DFT results

formula & system & method & remark & result \\
\hline
gas-phase reaction P(OiPr)3 → PH(OiPr)2 + Me2CO & - & r2SCAN-D4//PBE0-D3(BJ) & not checked against measurements & enthalpy of activation at 298 K (one step) 228.2 kJ/mol \\
oxidative addition reaction Ir(CH$_{2}$CHCH$_{2}$)(CO)$_{3}$ + Si$_{2}$H$_{6}$ → Ir(CH$_{2}$CHCH$_{2}$)(SiH$_{3}$)$_{2}$(CO)$_{3}$ in the gas phase & - & PW6B95-D3(BJ)//ωB97X-D3(BJ) & the same calculation in ωB97M-V missed its lab check on activation energies; part of the path wasn't followed, so the barrier may be higher & H(TS) − H(separated reactants) at 298 K on the singlet (S = 0) surface 55.0 kJ/mol \\
silyl-transfer reaction Ga(CH$_{3}$)$_{3}$ + SiH$_{2}$Cl$_{2}$ → Ga(SiHCl$_{2}$)(CH$_{3}$)$_{2}$ + CH$_{4}$ in the gas phase & - & PW6B95-D3(BJ)//ωB97X-D3(BJ) & not checked against measurements & H(TS) − H(separated reactants) at 298 K on the singlet (S = 0) surface 129.9 kJ/mol \\
the gas-phase reaction Hf(CH3O)3Cp + C6H5OH → Hf(OC6H5)(CH3O)3 + CpH & second reactant: a molecular model of a phenolic hydroxyl; surface modeled: an oxidised carbon mask, or a resist & ωB97M-V//ωB97X-D3(BJ) & not checked against measurements; part of the path wasn't followed, so the barrier may be higher & H(TS) − H(separated reactants) at 298 K on the singlet (S = 0) surface 50.1 kJ/mol \\